First-principles data

crystal	system	method	remark	result
hydroxylated (-111) surface of monoclinic ZrO2, with 4.5 bridging OH groups per nm²	reaction [C4H10O3P]H* + Hf(NMe2)4 → [C4H10O3P]Hf(NMe2)3* + HNMe2 (Hf(NMe2)4 = tetrakis(dimethylamido)hafnium) at a full inhibitor layer of butylphosphonic acid (bound by BuPO3H2 + OH* → PC4H10O3* + H2O; 4.5 per nm²), 1.33 nm² cell	HSE06-D3(BJ)//r2SCAN+rVV10	not checked against measurements; a product has no bond to the surface, and might desorb; other bonds change too; the reference layer relaxed to a lower form	reaction energy (from the separated reactants to the adsorbed products) -1.48 eV
bare Mo(110) vs. a-SiO2 (4.1 OH/nm²)	initial uptake of bis(ethylbenzene)molybdenum after the inhibitor acetylacetone (enol) (100 Pa; a full layer wherever it stays), precursor at 10 Pa	transition-state theory on r2SCAN+rVV10 (no better than guessing on published processes)	this method missed its lab check on sticking probabilities; first steps on ideal surfaces, not a film's selectivity; one patch of a glass that a learned potential made; the limits are for a further step that takes 1 s or no time; the slab has a lower form; this approach missed its lab check on selectivity; uptake on Mo(110) is rough; uptake on SiO2 is rough	lower limit of log10 of the uptake rate on Mo(110) over that on SiO2 (150 °C) -16.0; lower limit of log10 of the uptake rate on Mo(110) over that on SiO2 (250 °C) -12.3; lower limit of log10 of the uptake rate on Mo(110) over that on SiO2 (350 °C) -9.8; upper limit of log10 of the uptake rate on Mo(110) over that on SiO2 (150 °C) -14.5; upper limit of log10 of the uptake rate on Mo(110) over that on SiO2 (250 °C) -8.5; upper limit of log10 of the uptake rate on Mo(110) over that on SiO2 (350 °C) -4.4
amorphous hydrogenated silicon carbide (a-SiC:H) containing 42 at.% hydrogen (Si40C44H60 model)	one Ar atom, at one cell's bottleneck, in a ring of 9 Si and 9 C atoms, centred 1.56 Å from the nearest atom of the undisturbed glass, closest contact Ar to H 2.09 Å	r2SCAN on r2SCAN+rVV10 geometries	not checked against measurements; the glass is a bond-switching model	barrier to permeation (highest point of the easiest path through the glass, relative to the free gas) 2.44 eV; barrier to diffusion (highest point of the easiest path through the glass, relative to the lowest site) 2.52 eV
hydrolytic cleavage of the germanium–oxygen bond of the GeO2 model compound Ge(OGeH3)(OH)2-OGeH3 by H2O in an aqueous medium	3 further explicit waters, in pure water, associative path	PBE0-D3(BJ)/SMD//B3LYP-D4	this method missed its lab check; in ωB97M-V/SMD it lies below a neighboring minimum, so is no barrier from that side	Gibbs energy of the first transition state relative to the separated reactants (Ge-O forms, 25 °C) 35.2 kJ/mol; Gibbs energy of the second transition state relative to the separated reactants (2 H transfers, 25 °C) 55.9 kJ/mol; Gibbs energy of the third transition state relative to the separated reactants (H transfer, 25 °C) 58.1 kJ/mol
amorphous InGaZnO_x (In/Ga/Zn molar ratio 3/1/2)	In atom (bonded to 6 O; to 5 O without the defect; 3.74 Å from the defect) at an O vacancy (charge 0; the missing O was bonded to 3 In and 1 Zn; nearest metals Zn at 1.6 Å, In at 1.9 Å, In at 2.5 Å, In at 2.9 Å and In at 3.1 Å)	r2SCAN	not checked against measurements; a learned potential made the glass; it may ionize in a larger cell; with the core hole its sign may differ	initial-state In 1s binding-energy shift (relative to its element's mean in the defect-free film) 0.38 eV; initial-state In 1s binding-energy shift (relative to the same atom without the defect) 0.15 eV
Ni(iPr-amd) adsorbed on Ni-terminated δ-Ni2Si(100) (axes b < a < c)	iPr-amd: N,N'-diisopropylacetamidinate	r2SCAN+rVV10//rev-vdW-DF2	the same calculation in rev-vdW-DF2 missed its lab check	formation energy (against Ni(s), CH4(g), NH3(g) and H2(g)) 5.69 eV
reaction Ru(s) + O2(g) → RuO2(s)	-	RPBE//rev-vdW-DF2	not checked against measurements	electronic reaction energy -2.50 eV; reaction free energy with each gas at 1 bar (200 °C) -1.54 eV; reaction free energy with each gas at 1 bar (300 °C) -1.35 eV; reaction free energy with each gas at 1 bar (400 °C) -1.16 eV
Sn substituting for Co at the Σ11 (113)[1-10] symmetric tilt grain boundary in fluorite CoSi2	1.07 solute atoms per nm²	LAK + Landauer transport	the same calculation in r2SCAN missed its lab check on pure metals' clean boundaries; may not be converged	specific resistance added to the clean boundary's 0.62 fΩ m²; specific resistance 2.68 fΩ m²; mean electron reflection probability 68.0 %; Landauer conductance per area 0.2540 ×10¹⁵ S/m²
amorphous InGaZnO_x (In/Ga/Zn molar ratio 4/1/1)	O atom (bonded to 1 In, 1 Ga and 1 Zn; 3.13 Å from the defect) at interstitial H (charge +1; as a hydroxyl; nearest metals Ga at 2.4 Å, In at 2.7 Å, In at 2.7 Å, Ga at 2.9 Å and Ga at 3.1 Å)	r2SCAN	not checked against measurements; a learned potential made the glass; without the cell's charged background, about 0.2 eV higher per unit of positive charge; with the core hole its sign may differ	initial-state O 1s binding-energy shift (relative to its element's mean in the defect-free film) 0.34 eV; initial-state O 1s binding-energy shift (relative to the same atom without the defect) 0.05 eV
Al(C2H5)2(CH3O)(ads) → Al(C2H5)(CH3O)(ads) + C2H5(ads) on Al3Ta(110) with Al termination	-	r2SCAN+rVV10//rev-vdW-DF2	the same calculation in rev-vdW-DF2 missed its lab check; an earlier saddle may be higher; no saddle, and the path may rise further; the top lies below the separated reactants or products	energy of the proposed path's top above the adsorbed reactant 0.01 eV; energy of the proposed path's top relative to the gas-phase reactant -2.38 eV
bare RuAl(110)	Al atom (bonded to 2 C and Cl, and to 2 Ru and Al of the surface) of intact adsorbed AlMe2Cl, coverage 1.00 per nm²	r2SCAN ΔSCF on r2SCAN+rVV10 geometries	its lab check passed, but had no case like this; its calibration, in a metal, may not carry over; at best metastable, as a reacted form is lower	core-level Al 2p3/2 binding energy (from the Fermi level, calibrated to one measured line) 72.94 eV
HfO2:Sr (Pca2₁, 3.12% cation-site substitution, 1.56% of O sites vacant for charge balance)	(111) film at +3% biaxial strain, one quasi-random Hf31SrO63 cell, uniform polarization reversal with oxygen crossing the cation planes, through Pbcm	HSE06 on r2SCAN+rVV10 geometries	not checked against measurements	switching barrier 196.3 meV per formula unit
Si(111) capped by a monolayer of F, one on each topmost Si	etch step (*Si)3Si• + COF2(g) → (*Si)3SiF + COF(g) (the dangling bond taking F from COF2), 1.15 nm² cell	transition-state theory on HSE06-D3(BJ)//r2SCAN+rVV10 with a ωB97M-V cluster correction	r2SCAN+rVV10 missed its lab check on barriers; semilocal DFT tends to lower or remove radicals' barriers	log10 of the rate of crossing the barrier in s⁻¹ (from the gas at 1 Torr, per free site, 25 °C) -19.4; log10 of the rate of crossing the barrier in s⁻¹ (from the gas at 1 Torr, per free site, 250 °C) -9.7; log10 of the rate of crossing the barrier in s⁻¹ (from the gas at 1 Torr, per free site, 600 °C) -4.3; log10 of the rate constant of crossing the barrier in s⁻¹ (from the adsorbed state, 25 °C) -12.4; log10 of the rate constant of crossing the barrier in s⁻¹ (from the adsorbed state, 250 °C) -1.4
Pt(CH2CHCH2)(ads) → Pt(CH2CHCH)(ads) + H(ads) on the Pt(111) surface	-	rev-vdW-DF2	the barrier may be too low, as DFT didn't follow the whole path	C-H distance in the transition state (breaking bond) 1.49 Å; magnitude of the transition state's imaginary frequency (rigid slab) 694 cm-1; net Bader charge on the adsorbate in the transition state 0.14 e; zero-point correction to the forward barrier -0.14 eV
bare Rh(111)	C atom (bonded to O and 2 C, and to Rh of the surface; C-O 1.40 Å, C-C 1.44 to 1.51 Å, C-surface Rh 2.08 Å) of intact adsorbed hexafluoroacetylacetone (enol), coverage 1.01 per nm²	r2SCAN ΔSCF on r2SCAN+rVV10 geometries	its lab check passed, but had no case like this	core-level C 1s binding energy (from the Fermi level, calibrated to one measured line) 285.94 eV
adsorbed IrH(CO) on Ir(111)	-	optB88-vdW//rev-vdW-DF2	the same calculation in rev-vdW-DF2 missed its lab check	formation energy (against Ir(s), CH4(g), H2O(g) and H2(g)) 1.51 eV